Calculated properties

With r²SCAN+rVV10, we obtain for amorphous 88.3SnO2·11.7Al2O3 (remark: a learned potential made the glass; this method failed its lab check; its conductivities tend to be low) a Allen-Feldman thermal conductivity (600 K) of 0.954 W/(m K). Calculations on amorphous W67Ni33 with r²SCAN (remark: a learned potential made the glass; some cells are partly ordered; this method failed its lab check) yield a total thermal conductivity (600 K) of 11.3 W/(m K). With r²SCAN, we obtain for amorphous 64.9SiO2·22.3Al2O3·12.8B2O3 (remark: a learned potential made the glass) a static dielectric constant of 4.894. With r²SCAN+rVV10, we obtain for amorphous In57Ge22Sn13Si8 oxide (remark: a learned potential made the glass; this method failed its lab check; its conductivities tend to be low) a Allen-Feldman thermal conductivity at 300 K of 0.680 W/(m K) and a thermal diffusivity at 300 K of 0.286 mm²/s.